First-principles data

[RPA@r²SCAN] zirconium monosilicide (space group Fm-3m): relative total energy (Cmcm phase taken as zero) = 274.5 meV atom⁻¹